crystal	functional	result
zinc telluride–magnesium sulfide heterointerface grown on CdS0.965Se0.035(110)	HSE06 + spin-orbit coupling	conduction-band edge of MgS above that of ZnTe -0.420 eV; valence-band edge of ZnTe above that of MgS 2.48 eV; computed E_g(ZnTe) 1.92 eV; computed E_g(MgS) 3.98 eV
indium arsenide–Al0.4375Ga0.5625As0.0625Sb0.9375 heterointerface grown on InP(001)	HSE06 + spin-orbit coupling	conduction-band edge of Al0.4375Ga0.5625As0.0625Sb0.9375 above that of InAs 1.10 eV; valence-band edge of InAs above that of Al0.4375Ga0.5625As0.0625Sb0.9375 -0.489 eV; computed E_g(InAs) 0.319 eV; computed E_g(Al0.4375Ga0.5625As0.0625Sb0.9375) 0.933 eV
GaN/In0.125Al0.875N on GaN(10−10)	HSE06 + spin-orbit coupling	conduction-band edge of In0.125Al0.875N above that of GaN 0.519 eV; computed E_g(GaN) 3.22 eV; computed E_g(In0.125Al0.875N) 4.14 eV
Si/Ge0.9375Sn0.0625 on Si0.8375Ge0.1625(001)	HSE06 + spin-orbit coupling	conduction-band edge of Ge0.9375Sn0.0625 above that of Si 0.452 eV; valence-band edge of Si above that of Ge0.9375Sn0.0625 -1.12 eV; computed E_g(Si) 1.02 eV; computed E_g(Ge0.9375Sn0.0625) 0.359 eV
Ga0.25In0.75As–In0.25Al0.75As0.5625Sb0.4375 heterointerface grown on In0.25Al0.75As(001)	HSE06 + spin-orbit coupling	conduction-band edge of In0.25Al0.75As0.5625Sb0.4375 above that of Ga0.25In0.75As 0.917 eV; valence-band edge of Ga0.25In0.75As above that of In0.25Al0.75As0.5625Sb0.4375 -0.143 eV; computed E_g(Ga0.25In0.75As) 0.468 eV; computed E_g(In0.25Al0.75As0.5625Sb0.4375) 1.24 eV
β-Al0.5In0.25Ga1.25O3–β-Al1.25In0.25Ga0.5O3 heterointerface grown on β-AlIn0.5Ga0.5O3(−201)	a dielectric-dependent hybrid + spin-orbit coupling	conduction-band edge of β-Al1.25In0.25Ga0.5O3 above that of β-Al0.5In0.25Ga1.25O3 0.446 eV; computed E_g(β-Al0.5In0.25Ga1.25O3) 5.06 eV; computed E_g(β-Al1.25In0.25Ga0.5O3) 5.83 eV
Al0.5In0.5As–In0.6875Ga0.3125As0.1875Sb0.8125 heterointerface grown on InAs(110)	HSE06 + spin-orbit coupling	conduction-band edge of In0.6875Ga0.3125As0.1875Sb0.8125 above that of Al0.5In0.5As 0.223 eV; valence-band edge of Al0.5In0.5As above that of In0.6875Ga0.3125As0.1875Sb0.8125 -0.838 eV; computed E_g(Al0.5In0.5As) 0.816 eV
Si0.5Ge0.375Sn0.125–germanium heterointerface grown on Si0.25Ge0.75(001)	HSE06 + spin-orbit coupling	conduction-band edge of Ge above that of Si0.5Ge0.375Sn0.125 0.146 eV; valence-band edge of Si0.5Ge0.375Sn0.125 above that of Ge -0.251 eV; computed E_g(Si0.5Ge0.375Sn0.125) 0.809 eV; computed E_g(Ge) 0.704 eV
In0.8125Ga0.1875As/AlAs0.4375Sb0.5625 on InAs(001)	HSE06 + spin-orbit coupling	conduction-band edge of AlAs0.4375Sb0.5625 above that of In0.8125Ga0.1875As 1.05 eV; valence-band edge of In0.8125Ga0.1875As above that of AlAs0.4375Sb0.5625 0.0206 eV; computed E_g(In0.8125Ga0.1875As) 0.262 eV; computed E_g(AlAs0.4375Sb0.5625) 1.34 eV
In0.5Al0.0625Ga0.4375As–AlSb0.4375As0.5625 heterointerface grown on InP(001)	HSE06 + spin-orbit coupling	conduction-band edge of AlSb0.4375As0.5625 above that of In0.5Al0.0625Ga0.4375As 0.765 eV; valence-band edge of In0.5Al0.0625Ga0.4375As above that of AlSb0.4375As0.5625 0.0452 eV; computed E_g(In0.5Al0.0625Ga0.4375As) 0.742 eV; computed E_g(AlSb0.4375As0.5625) 1.55 eV
cadmium selenide–Mg0.6875Zn0.3125Te heterointerface grown on ZnTe(110)	HSE06 + spin-orbit coupling	conduction-band edge of Mg0.6875Zn0.3125Te above that of CdSe 1.55 eV; valence-band edge of CdSe above that of Mg0.6875Zn0.3125Te -0.474 eV; computed E_g(CdSe) 1.38 eV; computed E_g(Mg0.6875Zn0.3125Te) 2.46 eV
Ga0.6875In0.3125As–In0.5Ga0.5As0.5P0.5 heterointerface grown on In0.25Al0.75As(001)	HSE06 + spin-orbit coupling	conduction-band edge of In0.5Ga0.5As0.5P0.5 above that of Ga0.6875In0.3125As 0.228 eV; valence-band edge of Ga0.6875In0.3125As above that of In0.5Ga0.5As0.5P0.5 0.223 eV; computed E_g(Ga0.6875In0.3125As) 0.801 eV; computed E_g(In0.5Ga0.5As0.5P0.5) 1.25 eV